α-cristobalite SiO$_2$(101) surface with 4.9 single silanol groups/nm², reaction O-Si(SiCl3)Cl2* + NH3 → O-SiCl2(NH2)* + SiHCl3 (co-reactant's ligand exchange; following O-H* + Si2Cl6 → O-Si(SiCl3)Cl2* + HCl; the grafted Si is bonded to one O of the surface; SiCl3 = trichlorosilyl), computational cell spanning 1.63 nm^2
functional: rev-vdW-DF2//r²SCAN+rVV10
remark: r2SCAN+rVV10 missed its lab check on barriers
energy barrier relative to the adsorbed reactants: 1.02 eV
ΔE$_{TS}$ (vs. separated reactants): 0.39 eV
reverse activation barrier E$_a$,r with respect to the adsorbed products: 1.26 eV

bare, unpassivated (001) surface of the monoclinic polymorph of HfO$_2$, surface O atom (bonded to 2 Hf, and to Si of the adsorbate; 0.1 Å above the adsorbate-free surface's top heavy atom) beside reacted SiF4 (split into F3Si (on Hf and O) and F (on Hf)), θ = 0.95 nm⁻²
functional: r²SCAN on r²SCAN+rVV10 geometries
remark: the surface is metastable, as it has a lower form; other products may be lower
ground-state Bader charge of O: -1.52 e
QTAIM charge of O in the presence of the core hole, including the hole's charge: -0.87 e